Calculated properties

When Ag3F5 [No. 12] is calculated with r²SCAN, the calculated width of the forbidden gap in the insulating spin sub-band is 0.54 eV.
We ran r²SCAN on Ce2PaO6 [No. 164] and found that its calculated width of the forbidden gap in the insulating spin sub-band is 3.43 eV.